Simulation summary

Formula	Space group	Method	Magnetization M [μB/atom]
tetragonal Ba5Zn3	I4/mcm, no. 140	DFT-PBEsol	0.00
triclinic Bi7Ta3O18	P1, no. 1	DFT-r2SCAN	0.00
tetragonal Cu3FeS4	I-42m, no. 121	r²SCAN+rVV10	0.38
monoclinic Hf3Ti3N5	Cm, no. 8	DFT-r2SCAN	0.00